Calculated properties

PBEsol run on wurtzite ZnS (P63mc) finished: calculated electronic band gap = 2.15 eV; vs measured: band gap = 3.91 eV (2H, 2 K, gap at Gamma)